Computed values

G0W0@ωB97X-D3(BJ)//ωB97X-D3(BJ) predicts that gaseous GaMeI2 (name: diiodo(methyl)gallium) has a negative of the energy of occupied level 1 relative to vacuum, counted from the highest, degenerate levels grouped of 9.6 eV.
G0W0@ωB97X-D3(BJ)//ωB97X-D3(BJ) gives gaseous Sn(NH2)3 (name: triamidotin) (remark: not checked against measurements) a negative of the energy of occupied level 1 relative to vacuum, counted from the highest, degenerate levels grouped of 7.7 eV, a negative of the energy of occupied level 2 relative to vacuum, counted from the highest, degenerate levels grouped of 9.3 eV, a negative of the energy of occupied level 3 relative to vacuum, counted from the highest, degenerate levels grouped of 10.0 eV, a negative of the energy of occupied level 4 relative to vacuum, counted from the highest, degenerate levels grouped of 10.2 eV, a negative of the energy of occupied level 5 relative to vacuum, counted from the highest, degenerate levels grouped of 10.9 eV and a negative of the energy of occupied level 6 relative to vacuum, counted from the highest, degenerate levels grouped of 12.6 eV.
G0W0@ωB97X-D3(BJ)//ωB97X-D3(BJ) gives gaseous SiH2(nPr) (name: dihydrido(propyl)silicon) (remark: not checked against measurements) a negative of the energy of occupied level 1 relative to vacuum, counted from the highest, degenerate levels grouped of 8.2 eV, a negative of the energy of occupied level 2 relative to vacuum, counted from the highest, degenerate levels grouped of 11.0 eV, a negative of the energy of occupied level 3 relative to vacuum, counted from the highest, degenerate levels grouped of 11.3 eV, a negative of the energy of occupied level 4 relative to vacuum, counted from the highest, degenerate levels grouped of 12.1 eV, a negative of the energy of occupied level 5 relative to vacuum, counted from the highest, degenerate levels grouped of 12.3 eV and a negative of the energy of occupied level 6 relative to vacuum, counted from the highest, degenerate levels grouped of 12.5 eV.
G0W0@ωB97X-D3(BJ)//ωB97X-D3(BJ) gives gaseous WHCl3 (name: trichlorohydridotungsten) (remark: not checked against measurements) a negative of the energy of occupied level 1 relative to vacuum, counted from the highest, degenerate levels grouped of 8.5 eV, a negative of the energy of occupied level 2 relative to vacuum, counted from the highest, degenerate levels grouped of 12.2 eV, a negative of the energy of occupied level 3 relative to vacuum, counted from the highest, degenerate levels grouped of 12.3 eV, a negative of the energy of occupied level 4 relative to vacuum, counted from the highest, degenerate levels grouped of 12.5 eV, a negative of the energy of occupied level 5 relative to vacuum, counted from the highest, degenerate levels grouped of 12.7 eV and a negative of the energy of occupied level 6 relative to vacuum, counted from the highest, degenerate levels grouped of 12.9 eV.
G0W0@ωB97X-D3(BJ)//ωB97X-D3(BJ) predicts that gaseous W(N2) (name: (dinitrogen)tungsten) (remark: not checked against measurements; a ground state's spin is unsure) has a negative of the energy of occupied level 1 relative to vacuum, counted from the highest, degenerate levels grouped of 6.3 eV, a negative of the energy of occupied level 2 relative to vacuum, counted from the highest, degenerate levels grouped of 7.9 eV, a negative of the energy of occupied level 3 relative to vacuum, counted from the highest, degenerate levels grouped of 8.2 eV, a negative of the energy of occupied level 4 relative to vacuum, counted from the highest, degenerate levels grouped of 8.7 eV, a negative of the energy of occupied level 5 relative to vacuum, counted from the highest, degenerate levels grouped of 16.0 eV and a negative of the energy of occupied level 6 relative to vacuum, counted from the highest, degenerate levels grouped of 16.5 eV.
G0W0@ωB97X-D3(BJ)//ωB97X-D3(BJ) predicts that gaseous IrMeCl2 (name: dichloro(methyl)iridium) (remark: not checked against measurements) has a negative of the energy of occupied level 1 relative to vacuum, counted from the highest, degenerate levels grouped of 9.2 eV, a negative of the energy of occupied level 2 relative to vacuum, counted from the highest, degenerate levels grouped of 9.4 eV, a negative of the energy of occupied level 3 relative to vacuum, counted from the highest, degenerate levels grouped of 9.9 eV, a negative of the energy of occupied level 4 relative to vacuum, counted from the highest, degenerate levels grouped of 10.0 eV, a negative of the energy of occupied level 5 relative to vacuum, counted from the highest, degenerate levels grouped of 10.3 eV and a negative of the energy of occupied level 6 relative to vacuum, counted from the highest, degenerate levels grouped of 11.8 eV.
G0W0@ωB97X-D3(BJ)//ωB97X-D3(BJ) gives gaseous ReO3(OH) (name: hydroxotrioxorhenium) (remark: not checked against measurements) a negative of the energy of occupied level 1 relative to vacuum, counted from the highest, degenerate levels grouped of 12.2 eV, a negative of the energy of occupied level 2 relative to vacuum, counted from the highest, degenerate levels grouped of 12.4 eV, a negative of the energy of occupied level 3 relative to vacuum, counted from the highest, degenerate levels grouped of 13.0 eV, a negative of the energy of occupied level 4 relative to vacuum, counted from the highest, degenerate levels grouped of 13.4 eV, a negative of the energy of occupied level 5 relative to vacuum, counted from the highest, degenerate levels grouped of 14.1 eV and a negative of the energy of occupied level 6 relative to vacuum, counted from the highest, degenerate levels grouped of 14.9 eV.
G0W0@ωB97X-D3(BJ)//ωB97X-D3(BJ) gives gaseous CoFCl(tmeda) (name: chlorofluoro(tetramethylethylenediamine)cobalt) (remark: not checked against measurements) a negative of the energy of occupied level 1 relative to vacuum, counted from the highest, degenerate levels grouped of 8.4 eV, a negative of the energy of occupied level 2 relative to vacuum, counted from the highest, degenerate levels grouped of 9.0 eV, a negative of the energy of occupied level 3 relative to vacuum, counted from the highest, degenerate levels grouped of 9.1 eV, a negative of the energy of occupied level 4 relative to vacuum, counted from the highest, degenerate levels grouped of 9.3 eV, a negative of the energy of occupied level 5 relative to vacuum, counted from the highest, degenerate levels grouped of 9.7 eV and a negative of the energy of occupied level 6 relative to vacuum, counted from the highest, degenerate levels grouped of 9.7 eV.
G0W0@ωB97X-D3(BJ)//ωB97X-D3(BJ) gives gaseous VI2 (name: vanadium diiodide) (remark: not checked against measurements) a negative of the energy of occupied level 1 relative to vacuum, counted from the highest, degenerate levels grouped of 9.7 eV, a negative of the energy of occupied level 2 relative to vacuum, counted from the highest, degenerate levels grouped of 9.8 eV, a negative of the energy of occupied level 3 relative to vacuum, counted from the highest, degenerate levels grouped of 10.1 eV, a negative of the energy of occupied level 4 relative to vacuum, counted from the highest, degenerate levels grouped of 10.2 eV, a negative of the energy of occupied level 5 relative to vacuum, counted from the highest, degenerate levels grouped of 10.6 eV and a negative of the energy of occupied level 6 relative to vacuum, counted from the highest, degenerate levels grouped of 10.8 eV.
G0W0@ωB97X-D3(BJ)//ωB97X-D3(BJ) gives gaseous Y(NMe2)3 (name: tris(dimethylamido)yttrium) (remark: not checked against measurements) a negative of the energy of occupied level 1 relative to vacuum, counted from the highest, degenerate levels grouped of 7.5 eV, a negative of the energy of occupied level 2 relative to vacuum, counted from the highest, degenerate levels grouped of 7.9 eV, a negative of the energy of occupied level 3 relative to vacuum, counted from the highest, degenerate levels grouped of 10.2 eV, a negative of the energy of occupied level 4 relative to vacuum, counted from the highest, degenerate levels grouped of 10.5 eV, a negative of the energy of occupied level 5 relative to vacuum, counted from the highest, degenerate levels grouped of 12.4 eV and a negative of the energy of occupied level 6 relative to vacuum, counted from the highest, degenerate levels grouped of 12.7 eV.
G0W0@ωB97X-D3(BJ)//ωB97X-D3(BJ) gives gaseous BMe(NEtMe) (name: (ethylmethylamido)(methyl)boron) (remark: not checked against measurements) a negative of the energy of occupied level 1 relative to vacuum, counted from the highest, degenerate levels grouped of 7.2 eV, a negative of the energy of occupied level 2 relative to vacuum, counted from the highest, degenerate levels grouped of 9.6 eV, a negative of the energy of occupied level 3 relative to vacuum, counted from the highest, degenerate levels grouped of 12.3 eV, a negative of the energy of occupied level 4 relative to vacuum, counted from the highest, degenerate levels grouped of 12.6 eV, a negative of the energy of occupied level 5 relative to vacuum, counted from the highest, degenerate levels grouped of 13.4 eV and a negative of the energy of occupied level 6 relative to vacuum, counted from the highest, degenerate levels grouped of 13.7 eV.
G0W0@ωB97X-D3(BJ)//ωB97X-D3(BJ) predicts that gaseous Nb(NH2)2 (name: diamidoniobium) (remark: not checked against measurements) has a negative of the energy of occupied level 1 relative to vacuum, counted from the highest, degenerate levels grouped of 6.7 eV, a negative of the energy of occupied level 2 relative to vacuum, counted from the highest, degenerate levels grouped of 6.9 eV, a negative of the energy of occupied level 3 relative to vacuum, counted from the highest, degenerate levels grouped of 6.9 eV, a negative of the energy of occupied level 4 relative to vacuum, counted from the highest, degenerate levels grouped of 9.5 eV, a negative of the energy of occupied level 5 relative to vacuum, counted from the highest, degenerate levels grouped of 10.0 eV and a negative of the energy of occupied level 6 relative to vacuum, counted from the highest, degenerate levels grouped of 12.3 eV.
G0W0@ωB97X-D3(BJ)//ωB97X-D3(BJ) predicts that gaseous InCpMe2 (name: (cyclopentadienyl)dimethylindium) has a negative of the energy of occupied level 1 relative to vacuum, counted from the highest, degenerate levels grouped of 8.1 eV.